[DFT-PBEsol] magnesium oxide, tin diffusing interstitially, path: the lowest for long-range travel, charge +4 (remark: not checked against measurements): migration energy barrier = 3.02 eV, migration volume (positive if pressure raises the barrier) = 9.0 Å³, dE_m/dε for in-plane biaxial strain, (001) plane (ε > 0 in tension, min. over orientations) = -480 meV/%, biaxial strain sensitivity of the activation energy for migration, (001) plane, tension positive, signed maximum over orientations = 57 meV/%, (∂Em/∂ε)_min over orientations, uniaxial stress along [110], tension positive = -266 meV/%, maximum strain derivative of the migration barrier over orientations, uniaxial stress along [110] (tensile strain positive) = 35 meV/%